Computed values

EuTa3N5 (space group Cmcm) was studied in r2SCAN, where its maximum atomic magnetic moment μ_max equals 6.49 μB, its saturation magnetic polarisation Js equals 0.70 T, its Fermi-level spin polarization magnitude equals 9 % and its energy change from FM to the most stable non-FM ordering equals 5 meV per magnetic atom. Within HSE06, NaAgS (space group P4/nmm) is found to have a theoretical Eg (direct) of 1.30 eV. Within r2SCAN, Eu2Ru3IrAs4 (space group C222) is found to have a theoretical VBM–CBM gap of 0.00 eV. NaCu4S3 (space group R-3m) was studied in r2SCAN, where its magnetic moment per atom equals 0.00 Bohr magnetons per atom. Within RPBE against the same mixture, CaS·2H2O (space group P4mm) (compare: mixture) is found to have a RPBE reaction energy for formation from the competing phases of 103 meV atom⁻¹. Within HSEsol, RbPd2S2 (space group P-6m2) is found to have a magnetic moment per atom of 0.00 Bohr magnetons per atom. Within r2SCAN, MgPdCu (space group Pnma) is found to have a volume of 14.5 Å^3/atom. MnNi6BeTe (space group Amm2) was studied in r2SCAN+rVV10, where its volume equals 12.7 Å^3/atom. Within r2SCAN, MgAu4Sn5 (space group Cm) is found to have a formation energy from the elements of -0.20 eV per atom. MnO (space group Pbca) was studied in PBE+U, where its maximum atomic magnetic moment μ_max equals 4.03 μB, its saturation magnetic polarisation Js equals 0.00 T and its energy change from FM to the most stable non-FM ordering equals -108 meV per magnetic atom. As measured, MnO (Fm-3m) has an ordered moment of 5 μB (for Mn, neutron diffraction). LiAuO2 (space group C2/m) was studied in r2SCAN, where its volume equals 12.3 Å^3/atom. Within PBE, Ta3BN (space group Pnma) is found to have a density ρ of 14.88 g/cm3, an energy relative to competing phases of 37 meV atom⁻¹, an energy of cohesion of 8.03 eV per atom and an electronic density of states at the Fermi level N(EF) of 0.39 per eV per atom. Within r2SCAN, FeNiP (space group P-62m) is found to have a density ρ of 7.12 g/cm3 and an electronic density of states at the Fermi level N(EF) of 0.49 per eV per atom. Within r2SCAN+D4, Sb2Te2Se (space group R-3m) is found to have a formation energy from the elements of -0.16 eV per atom. Within r2SCAN+rVV10, YAgSn2Se4 (space group Cmmm) is found to have an energy relative to competing phases of 48 meV atom⁻¹ and an electronic density of states at the Fermi level N(EF) of 0.00 per eV per atom. CrTiO4 (space group Cmmm) was studied in r2SCAN+rVV10, where its magnetic moment per atom equals 0.33 Bohr magnetons per atom.